Task: estimate the r²SCAN result for CsP₂Pd₂ (space group Cmcm).
Answer: density 5.41 g/cm³, energy above competing phases -31 meV/atom, cohesive energy 3.74 eV/atom and states at Fermi level 0.27 per eV per atom

Q: What does r²SCAN give for Be2AlB (space group I4mm)?
A: The density is 2.30 g/cm³, the energy above competing phases is 440 meV/atom, the cohesive energy is 3.97 eV/atom and the states at Fermi level is 0.22 per eV per atom.

Q: What does r²SCAN give for NbSb₅U₃ (space group P6₃/mcm)?
A: The density is 10.16 g/cm³, the energy above competing phases is -7 meV/atom, the cohesive energy is 4.55 eV/atom and the states at Fermi level is 0.66 per eV per atom.

Q: What does r²SCAN+rVV10 give for Cl₂Mn₃ (space group R3̄m)?
A: The density is 4.04 g/cm³, the energy above competing phases is 271 meV/atom, the cohesive energy is 3.33 eV/atom and the states at Fermi level is 0.27 per eV per atom.

Experiment gives In2Se3 (phase not stated) a density of 5.67 g/cm³ (300 K) and a cohesive energy of 3.05 eV per atom (heats of formation).
Task: estimate the r²SCAN+rVV10 result for In₂Se₃ (space group I4₁/amd).
Answer: density 5.71 g/cm³ and cohesive energy 3.35 eV/atom

Task: estimate the r²SCAN result for AsCZr₂ (space group P6₃/mmc).
Answer: density 6.79 g/cm³, energy above competing phases 45 meV/atom, cohesive energy 6.59 eV/atom and states at Fermi level 0.42 per eV per atom

Task: estimate the r²SCAN result for NaCaCd3Tl (space group P63mc).
Answer: density 6.58 g/cm³, cohesive energy 1.65 eV/atom and states at Fermi level 0.33 per eV per atom

Task: estimate the GGA-PBE result for KCrOF2 (space group Pmma).
Answer: density 3.79 g/cm³ and cohesive energy 4.45 eV/atom

Experiment gives MnF2 (P42/mnm) a density of 3.93 g/cm³ (tetragonal) and a cohesive energy of 4.44 eV per atom (heats of formation).
Task: estimate the GGA-PBE result for rutile MnF2 (space group P42/mnm).
Answer: density 3.81 g/cm³, energy above competing phases -105 meV/atom and cohesive energy 4.41 eV/atom

Task: estimate the r²SCAN+rVV10 result for Cd₃Mg₃S₄Se₂ (space group P4̄m2).
Answer: density 3.89 g/cm³, energy above competing phases 39 meV/atom and cohesive energy 3.45 eV/atom

Task: estimate the r²SCAN result for NaRh3B2 (space group P6/mmm).
Answer: density 7.68 g/cm³, energy above competing phases -92 meV/atom, cohesive energy 5.37 eV/atom and states at Fermi level 0.27 per eV per atom

Task: estimate the r²SCAN result for Ba₂CuO₆Re (space group Imm2) (no spin).
Answer: density 7.49 g/cm³ and cohesive energy 5.51 eV/atom